First-principles data

KNaNiF4 (space group Fmm2) by r²SCAN -> total magnetic moment per atom 0.00 μ_B/atom
HfSSe (space group P2₁/m) by LDA (remark: without LO-TO splitting) -> top zone-centre optical mode 319 cm^-1